Simulation summary

## Cu1 Mg1 Rh1 Sc1 in F-43m
LAK results
energy of formation: -0.50 eV/atom

## Cu2 In1 Mg4 in R-3m
DFT-r2SCAN results
energy of formation: -0.02 eV/atom

## Al4 C1 O2 S2 in Cmc2_1
DFT-r2SCAN results
energy of formation: -1.63 eV/atom

## Al2 Ga1 Ir6 Zn3 in Immm
SevenNet-l3i5 (machine-learned potential) results
energy of formation: -0.52 eV/atom

## Ag3 Ba1 Si1 in R3m
DFT-HSE06 results
energy of formation: -0.18 eV/atom

## ordered NiSe0.25Te0.75 in R3m
DFT-PBEsol results
energy of formation: -0.08 eV/atom

## Al1 Ir1 Ru1 Ta1 in Pmmm
DFT (LDA) results
remark: doubtful: it includes the strain energy of another functional's geometry
energy of formation: -0.59 eV/atom

## MgAg2SnSe4 in I-4
DFT-r2SCAN results
energy of formation: -0.59 eV/atom

## N4 O2 Ti1 Zr3 in Cm
r2SCAN+rVV10 results
energy of formation: -2.33 eV/atom

## Mo1 N2 Zr1 in Pmmn
DFT-r2SCAN results
energy of formation: -1.09 eV/atom

## Al3 N6 Sc2 Y1 in P3m1
DFT (LDA) results
remark: doubtful: it includes the strain energy of another functional's geometry
energy of formation: -1.83 eV/atom

## Y4AsP2Te in Cmmm
MACE-MPA-0 (machine-learned potential) results
energy of formation: -1.56 eV/atom

## RbLiZnF6 in P312
DFT-r2SCAN results
energy of formation: -2.15 eV/atom

## ordered In0.8Al0.2Sb in R3m
optB88-vdW results
remark: doubtful: it includes the strain energy of another functional's geometry
energy of formation: -0.10 eV/atom

## double perovskite La2FeCoO6 in R-3
DFT-r2SCAN results
energy of formation: -2.69 eV/atom

## Ge7 S5 Se1 Te1 in R3m
DFT-PBEsol results
energy of formation: -0.24 eV/atom

## Al4 Br2 Cl1 I1 S4 in P1
r2SCAN+D3(BJ) results
energy of formation: -1.36 eV/atom

## Br2 Cl4 Cs2 Hf1 in C2/m
DFT-r2SCAN results
energy of formation: -2.23 eV/atom

## Na2TiF6 (sodium hexafluorotitanate) in P-31m
DFT-r2SCAN results
energy of formation: -3.46 eV/atom

## Ag1 Ba2 Cd2 Cu1 S5 in Cm
DFT-PBEsol results
energy of formation: -1.07 eV/atom

## Ag1 Ga1 Sr2 in Amm2
DFT (LDA) results
energy of formation: -0.33 eV/atom

## CaY2Pt2Au in I4mm
DFT-PBEsol results
energy of formation: -0.99 eV/atom

## Sc4TiVPd6 in C2/m
PET-OMat-S (machine-learned potential) results
energy of formation: -0.67 eV/atom

## Li1 Ru2 W1 in Fm-3m
revTPSS results
energy of formation: 0.04 eV/atom

## Tl3AsO4 in P63
SevenNet-0 (machine-learned potential) results
energy of formation: -1.11 eV/atom

## Cl1 Se1 Tl3 in C2/m
r2SCAN+rVV10 results
energy of formation: -0.68 eV/atom

## Mg2InHf3Ir6 in Immm
PET-OMat-S (machine-learned potential) results
energy of formation: -0.76 eV/atom

## ordered Mg0.2Hg0.8Se in I-4
DFT-PBEsol results
energy of formation: -0.40 eV/atom

## Au3InBi2 in I4/mmm
DFT (LDA) results
energy of formation: -0.04 eV/atom

## As1 B2 Na6 P3 in R3
MACE-MPA-0 (machine-learned potential) results
energy of formation: -0.32 eV/atom

## HfTiN2S in I4mm
AM05 results
energy of formation: -1.59 eV/atom

## Ag2 Ge1 S4 Sr1 in I222
PET-OMat-S (machine-learned potential) results
energy of formation: -0.75 eV/atom